Computed values

- SSn, ultrathin sheet: PBEsol ionization energy 4.46 eV
- Bi3SbTe6, ultrathin sheet, -1.2% uniaxial strain along the shortest lattice vector: revPBE+D3(BJ) ionization energy 5.03 eV
- MoS4W, ultrathin sheet, in-plane uniaxial ε = -0.75%, ⊥ shortest lattice translation: LDA ionization energy 6.07 eV
- GeO, ultrathin sheet: PBE ionization energy 5.46 eV
- AsIn2SbSe3Te3, ultrathin sheet: HSEsol ionization energy 5.83 eV
- Ga3NP2, ultrathin sheet: HSE06@PBE ionization energy 5.34 eV
- ClCrO, ultrathin sheet, in-plane strain: +1.6%, biaxial: HSE06 ionization energy 7.73 eV
- As2O3, ultrathin sheet: HSE06 ionization energy 7.00 eV
- O5V2, ultrathin sheet, in-plane strain: +1.5%, biaxial: PBEsol+U ionization energy 8.68 eV
- BiSbSeTe2, ultrathin sheet, in-plane uniaxial ε = +3.2%, ⊥ shortest lattice translation: PBEsol ionization energy 5.33 eV
- CrO6W, ultrathin sheet: r2SCAN+rVV10 (remark: doubtful) ionization energy 8.14 eV
- WSSe, sheet, +1.5% uniaxial strain along a shortest lattice vector, other dimensions held: HSE06 (remark: doubtful) ionization energy 5.46 eV
- CrSiTe3, ultrathin sheet, in-plane strain: +3%, biaxial: LDA ionization energy 5.64 eV
- S2W, ultrathin sheet, in the WSe2 lattice: HSE06 ionization energy 5.91 eV
- SeTeW, ultrathin sheet: PBEsol (remark: doubtful) ionization energy 4.66 eV
- AlInO3, ultrathin sheet: PBEsol (remark: doubtful) ionization energy 7.99 eV